Simulation summary

m-HfO2, Co_i defect, N↑ − N↓ equivalent to 0 μB at q = -1 and 1 μB at q = -2 by HSE (remark: a lower electronic state was found; one charge is never the lowest (negative U); from an extrapolated curve; such values missed their lab check) → relaxation energy (charge -2, from the geometry of charge -1) 2.45 eV